DFT-PBEsol gives P substituting for O (next to 6 Sr) in BaSr3O4 (Pm-3m) (1 in 16) a computed largest eigenvalue gap in the neighborhood of the Fermi level of 2.048 eV and a computed occupied-unoccupied gap of 0.000 eV.